According to r2SCAN+rVV10, the reaction RuO4 → RuO3* + O* at a full inhibitor layer of CF3COOH (bound by CF3COOH → C2O2F3* + ½ H2; 6.1 per nm²), less one molecule per cell, on Cu(111) (clean surface) (1.48 nm² of surface per supercell) (remark: the inhibitors move aside, over an unknown barrier) has a Bader charge on the reacting Cu atom in the transition state of 0.19 e, a Bader charge on the reacting Ru atom in the transition state of 1.69 e and a Bader charge on the reacting O atom in the transition state of -1.00 e.